Simulation summary

Calculations on an O atom (bonded to 2 In, 1 Ga and 1 Zn; to 1 In, 1 Ga and 1 Zn without the defect; 3.67 Å from the defect) at interstitial H (charge -1; as a hydroxyl; nearest metals Ga at 2.4 Å, In at 2.8 Å, In at 2.9 Å, In at 3.1 Å and Ga at 3.1 Å) in a-InGaZnO (In:Ga:Zn = 3:2:1) with HSE06 on r²SCAN geometries (remark: such values missed their lab check; a learned potential made the glass; metals trap two of the electrons, and in HSE06 such forms are almost never as stable as charge +1; includes a lasting rearrangement of the glass) yield a ¹⁷O quadrupolar coupling constant C_Q of 2.59 MHz.
Calculations on an O atom (of a hydroxyl; neighbours Zn at 2.05 Å (which has 5 O), In at 2.21 Å (5 O), In at 2.37 Å (6 O); H at 0.981 Å; 0.98 Å from the defect) at interstitial H (charge +1; as a hydroxyl; nearest metals In at 2.6 Å, In at 2.6 Å, Zn at 2.8 Å, In at 2.8 Å and Zn at 3.0 Å) in a-InGaZnO4 (low density, 4.75 g/cc) (broadened by 1 eV, energy scale aligned to the experimental peak of ZnO) with r²SCAN with half a core hole (remark: not checked against measurements; a learned potential made the glass) yield a X-ray absorption cross-section σ at O K-edge peak 1 of 3 of 0.90 Mb, a σ_peak (O K-edge, 2nd of 3 peaks) of 1.25 Mb and a σ_peak (O K-edge XAS, peak 3 of 3) of 0.43 Mb.